Calculated properties

Task: estimate the HSE06+D3(BJ) result for neutral copper in an interstitial position (Cu(i)) in PtS2O8 [C2/m, no. 12] (33-atom cell, μi = μi(pure element)) (remark: doubtful: it includes the strain energy of another functional's geometry).
Answer: formation energy -0.71 eV

Q: What does MS1 give for a neutral As vacancy (site 3 of 3) in In4GaP2As3 [P1] (30-atom cell, from the pure elements) (remark: doubtful: it includes the strain energy of another functional's geometry)?
A: The formation energy is 2.64 eV.

Q: What does LAK give for neutral antisite ruthenium on the magnesium sublattice (Ru(Mg)) in MgVRuCo [F-43m, no. 216] (32-atom cell, μi = μi(pure element)) (remark: doubtful: it includes the strain energy of another functional's geometry)?
A: The formation energy is 0.21 eV.

Task: estimate the r2SCAN result for a neutral Se-on-Te antisite (site 1 of 4) in a sheet of BiSbTe2Se (20-atom cell, from the pure elements).
Answer: formation energy -0.13 eV

Task: estimate the LDA result for a neutral zirconium interstitial (Zr(i)) in ZrPt2Si2 [P4/nmm, no. 129] (40-atom cell, μi = μi(pure element)) (remark: doubtful: it includes the strain energy of another functional's geometry).
Answer: formation energy 3.08 eV

Q: What does HSE06 give for the neutral tungsten vacancy (V(W)) in TaW4 [I4/m, no. 87] (Ta-rich limit, 25-atom supercell) (remark: doubtful: it includes the strain energy of another functional's geometry)?
A: The formation energy is 4.67 eV.

Q: What does MS1 give for neutral antisite phosphorus on the antimony sublattice (P(Sb)) (site 6 of 6) in In2Ga2PSb3 [Cm, no. 8] (48-atom cell, μi = μi(pure element)) (remark: doubtful: it includes the strain energy of another functional's geometry)?
A: The formation energy is -0.02 eV.

Q: What does r2SCAN+rVV10 give for neutral antisite palladium on the nickel sublattice (Pd(Ni)) in MgScPdNi [F-43m, no. 216] (32-atom cell, μi = μi(pure element))?
A: The formation energy is -1.11 eV.

Q: What does r2SCAN give for neutral fluorine in an interstitial position (F(i)) in BaSrFeO4 [Cmcm, no. 63] (28-atom cell, μi = μi(pure element)) (remark: doubtful: the cells may differ in a second way, such as a distortion that only some of them made, so their differences needn't come from the stated change)?
A: The formation energy is -2.11 eV.

Q: What does r2SCAN give for the neutral strontium vacancy (V(Sr)) in SrAuBi [P63/mmc, no. 194] (24-atom cell, μi = μi(pure element))?
A: The formation energy is 3.50 eV.

Q: What does r2SCAN give for the neutral barium vacancy (V(Ba)) in Ba2Lu2O5 [Ima2, no. 46] (36-atom cell, μi = μi(pure element))?
A: The formation energy is 8.11 eV.

Q: What does PET-OMAD-S (machine-learned potential) give for the neutral magnesium vacancy (V(Mg)) (site 1 of 4) in Mg9In2Al [P4/mmm, no. 123] (48-atom cell, μi = μi(pure element))?
A: The formation energy is 0.69 eV.

Task: estimate the r2SCAN+D3(BJ)-ATM result for neutral antisite palladium on the zinc sublattice (Pd(Zn)) (next to 1 Pd, 9 Zn and 2 Zr) in ZrPdZn11 [P-1, no. 2] (26-atom cell, μi = μi(pure element)).
Answer: formation energy -0.63 eV

Q: What does r2SCAN give for a neutral W interstitial in Ba2WInO6 [Fm-3m] (30-atom cell, from the pure elements)?
A: The formation energy is 8.50 eV.

Task: estimate the PET-OMAD-S (machine-learned potential) result for the neutral zinc vacancy (V(Zn)) (site 2 of 2) in Sc2Zn3Si [Fmmm, no. 69] (36-atom cell, μi = μi(pure element)).
Answer: formation energy 1.37 eV

Task: estimate the AM05 result for the neutral gallium vacancy (V(Ga)) in ZrNi4Ga [F-43m, no. 216] (24-atom cell, μi = μi(pure element)) (remark: doubtful: it includes the strain energy of another functional's geometry).
Answer: formation energy 2.26 eV